We ran DFT-r2SCAN on the complex formed by Nb replacing W and O replacing Se in 2H-tungsten(IV) selenide [P6_3/mmc, #194] (2H polytype, at the measured lattice, charge -1) (remark: such values missed their lab check, which had only other elements) and found that its W 4f core-electron binding energy shift ΔCEBE referenced to defect-free bulk (initial-state model, mean of 2 atoms at a distance of 2.4 Å from the defect centre) is -0.16 eV, its Se 3d binding energy shift relative to defect-free bulk in the initial-state approximation (single atom 2.5 Å from the defect centre) is -0.65 eV, its Se 3d core-electron binding energy shift ΔCEBE referenced to defect-free bulk (initial-state model, mean of 2 atoms at a distance of 2.8 Å from the defect centre) is -0.67 eV, its Se 3d core-electron binding energy shift ΔCEBE referenced to defect-free bulk (initial-state model, mean of 2 atoms at a distance of 3.4 Å from the defect centre) is -0.61 eV, its W 4f core-electron binding energy shift ΔCEBE referenced to defect-free bulk (initial-state model, mean of 2 atoms at a distance of 3.5 Å from the defect centre) is -0.42 eV and its Se 3d core-electron binding energy shift ΔCEBE referenced to defect-free bulk (initial-state model, mean of 2 atoms at a distance of 3.5 Å from the defect centre) is -0.38 eV.

We ran DFT-r2SCAN on substitutional hafnium on the silicon site in the vicinity of the polar-face 4H-SiC/SiO2 interface (2.5 Å into the amorphous SiO2 from interface 2, the C face, (000-1), of 4H-SiC against SiO2, at a site bonded to 1 C + 3 O) (remark: one site in one model; includes a wider rearrangement of the stack; its rebonding leaves an atom further out short of a bond; the same calculation in HSE06 missed its lab check) and found that its disproportionation energy U_eff for 2 D^q → D^(q+1) + D^(q−1), q = 0 is -0.61 eV and its disproportionation energy U_eff for 2 D^q → D^(q+1) + D^(q−1), q = -1 is 1.44 eV.

When the Ca–vacancy pair moving on the B sublattice in cubic boron nitride (BN) [F-43m, #216] (path: the lowest for long-range travel, charge -4) is calculated with DFT-PBEsol (remark: not checked against measurements), the lowest eigenvalue of the saddle-point elastic dipole tensor relative to the orientation-averaged ground state (positive for lattice expansion) is -24.9 eV, the second-largest eigenvalue of the migration dipole tensor P_sad − ⟨Pgs⟩, ground state averaged over its orientations, positive sign for dilation is 1.4 eV and the largest principal value of the saddle-point elastic dipole tensor relative to the orientationally averaged ground-state dipole tensor (positive for lattice expansion) is 24.8 eV.

When the complex formed by Ca replacing Ga and a vacancy on the O sublattice in β-gallium sesquioxide [C2/m, #12] (charge +3, spin 1, on the Ga site with 4 O at a mean 1.84 Å and the O site with 3 Ga at a mean 1.91 Å, about C1 symmetry, nucleus: Ga with 4 O at 1.83 to 1.85 Å, 3.32 Å from the atom with the most spin) is calculated with PBEsol on HSE06 geometries, the ⁶⁹Ga nuclear quadrupole coupling eQV_zz/h is 15.0 MHz and the net spin within the atom's Voronoi cell is -0.002 electrons.

When Be replacing In in bixbyite diindium trioxide (C2-symmetric In site, charge +3, Be relaxed off the site, no free-carrier scattering, 1e20 defects/cm³) is calculated with PBEsol (partly with r2SCAN force constants) + T-matrix and Boltzmann transport (remark: the same calculation in r2SCAN missed its lab check on dopants that give free carriers), the ⟨τph-def⁻¹⟩ at 0.5 THz (mass difference only) is 0.014 ns⁻¹, the ⟨τph-def⁻¹⟩ at 1 THz (mass difference only) is 0.21 ns⁻¹, the ⟨τph-def⁻¹⟩ at 1.5 THz (mass difference only) is 0.95 ns⁻¹, the ⟨τph-def⁻¹⟩ at 2 THz (mass difference only) is 2.7 ns⁻¹, the ⟨τph-def⁻¹⟩ at 3 THz (mass difference only) is 11 ns⁻¹ and the ⟨τph-def⁻¹⟩ at 4 THz (mass difference only) is 34 ns⁻¹.

We ran rev-vdW-DF2 on H in place of one Ta atom 3.3 Å below the Si-terminated TaSi2(10-12) surface (H sits at the side of the vacancy, whose formation is included) (remark: this method missed its lab check on pure metals) and found that its defect formation energy of substitutional H at Ta site, referenced to gaseous ½ H2 and elemental solid Ta is 3.33 eV and its segregation energy ΔE_seg referenced to a like site 4.2 Å beneath the surface (negative values favour this site) is -0.60 eV.

We ran LAK ΔSCF on r2SCAN geometries on a Ga atom (neighbours O at 1.85, 1.85, 1.87 and 1.87 Å; nearest metal Ga at 3.07 Å; 2.13 Å from the defect) at an O vacancy (charge +2; the missing O was bonded to 3 Ga; nearest metals Ga at 1.6 Å, Ga at 2.0 Å, Ga at 2.1 Å, In at 2.9 Å and Ga at 3.6 Å) in a-In-Ga-O (cation ratio In:Ga = 1:5) (remark: not checked against measurements; a learned potential made the glass; without the cell's charged background, about 0.2 eV higher per unit of positive charge) and found that its core-electron binding energy shift ΔCEBE of Ga 2p from the Ga mean in the defect-free film is 0.90 eV.

When cubic gallium(III) antimonide (GaSb) [F-43m, #216] (in shear on (111) along [-1-12], other stresses relaxed) is calculated with DFT-r2SCAN, the stored elastic energy under 21% shear deformation is 123.3 meV atom⁻¹, the stored elastic energy under 24.5% shear deformation is 164.9 meV atom⁻¹, the stored elastic energy under 26.8% shear deformation is 193.0 meV atom⁻¹, the stored elastic energy under 28% shear deformation is 208.3 meV atom⁻¹, the stored elastic energy under 29.8% shear deformation is 229.7 meV atom⁻¹ and the stored elastic energy under 31.5% shear deformation is 250.1 meV atom⁻¹.